DFT results

r2SCAN gives germanium at the coincidence-lattice interface of molybdenum (110) with the tantalum-terminated (0001) face of WC-type TaN (areal solute density 1/1.05 nm⁻², commensurate 15:14 surface cells, θ = 0.4°, ε(TaN) = 1.4%, -0.7%) (remark: not checked against measurements; an idealized interface, with no sites tried inside the TaN; the host has moments that may be an artifact) a ΔE$_{seg}$ (free surface) for a solute moving from a bulk Mo substitutional site onto the Mo fracture surface, negative if bound of -1.68 eV.
r2SCAN predicts that Hf at the coincidence interface of Mo(001) with TiN(001) (one solute atom per 0.79 nm², matched at 8:9 surface cells, rotated by 45°, TiN strained by -0.7% and -0.7%) (remark: not checked against measurements; an idealized interface, with no sites tried inside the TiN) has a ΔE$_{seg}$ (free surface) for a solute moving from a bulk Mo substitutional site onto the Mo fracture surface, negative if bound of -0.88 eV.